Na adatom on bare TiN(111), Ti-terminated was studied in rev-vdW-DF2 (remark: the same calculation in r2SCAN+rVV10 missed its lab check on metal adatoms), where its adsorption energy relative to the free atom (negative = bound) equals -2.005 eV.

Within ωB97M-V/SMD//B3LYP-D4, Si–O bond cleavage in water of the SiON model cluster Si(NH2)(OH)2–OSiH3 by two equivalents of HF (3 more waters included explicitly, 1 mol dm⁻³ etchant with its components already associated, proceeds associatively) (remark: this method missed its lab check) is found to have a relative electronic energy of the pre-reactive complex (separated reactants set to zero) of -76.7 kJ/mol, an electronic energy of the first transition structure (Si–F formation accompanied by 2 H transfers) measured from the reactants at infinite separation of -62.2 kJ/mol, a ΔE_elec of the first intermediate (adduct) vs. separated reactants of -125.1 kJ/mol, an electronic energy of the second transition state relative to the separated reactants (Si-F forms and 3 H transfers) of -75.0 kJ/mol, an electronic energy of the addition intermediate Int2 relative to the separated-reactant asymptote of -136.6 kJ/mol and a ΔE_elec of the third TS (3 H transfers) relative to the isolated reactants of -101.3 kJ/mol.